At the HISS level, an atomically thin sheet of Si$_{2}$Se shows an E$_{vac}$ − E$_{CBM}$ of 4.52 eV.
At the HSE12s level, Cu2ZnGeTe4 in I-4 shows a calculated ε(lowest unoccupied) − ε(highest occupied) of 0.598 eV.
At the DFT-PBEsol level, Ti$_{2}$NbMoFe$_{2}$ in C2/m, monoclinic shows an average volume per atom of 14.5 Å³/atom.
At the MS0 level, substitutional Re on the Si site in zircon-type hafnium orthosilicate (with 25% rhenium) shows a M$_{tot}$ per cell of 3 Bohr magnetons and a maximum atom-resolved spin moment of 2.241 Bohr magnetons.